Computed values

| Compound | Space group | Case | Functional | Remark | Result |
|---|---|---|---|---|---|
| NiSe | - | (110)-oriented slab, about 9 Å thick | HSE12s | - | theoretical band gap 0.00 eV |
| Sc₂InAlN₄ | P4/mmm | (110) surface plane, 8.9 Å film | HSE06 | - | theoretical E_g (direct) 1.496 eV |
| Mn3Fe5 | R-3m | (11-20) surface, 3.6 Å film | PBEsol+DMFT | not the ground state | largest screened d-shell local moment in the paramagnetic phase 1.520 μB; max. instantaneous d moment 2.493 μB; mass enhancement m*/m 3.012 |
| BaZn₂AlGe | I4mm | - | PBEsol | - | elastic tensor component C33 93.00 GPa; elastic tensor component C44 49.90 GPa; Poisson's ratio (Hill) 0.238; longitudinal wave velocity of the polycrystalline aggregate 4.327 km s⁻¹; transverse sound velocity v_t of the polycrystalline aggregate 2.538 km s⁻¹; elastic-constant Debye temperature T_D 302.4 K |
| ordered Hg₀.₆Zn₀.₄Te | Imm2 | - | Stillinger-Weber (force field) | - | Hill-averaged shear modulus G_H 16.24 GPa; isotropic Young's modulus in the Voigt–Reuss–Hill (VRH) scheme 43.59 GPa; Poisson's ratio (Hill) 0.342; longitudinal wave velocity of the polycrystalline aggregate 3.060 km s⁻¹; transverse sound velocity v_t of the polycrystalline aggregate 1.498 km s⁻¹; elastic-constant Debye temperature T_D 158.7 K |
| Na₃Sr₂CaSb₂Bi | Amm2 | - | PBEsol | - | hole effective mass (harmonic mean over directions) 0.227 m0; Hill-averaged shear modulus G_H 22.54 GPa; isotropic Young's modulus in the Voigt–Reuss–Hill (VRH) scheme 54.49 GPa; Poisson's ratio (Hill) 0.209; longitudinal wave velocity of the polycrystalline aggregate 3.705 km s⁻¹ |
| MnFe2Ni3 | P4/nmm | (101) surface, 9.9 Å film | PBEsol | - | theoretical band gap 0.00 eV |
| Sc₅PSe₄ | I4/m | - | HSE03 | - | theoretical band gap 0.00 eV |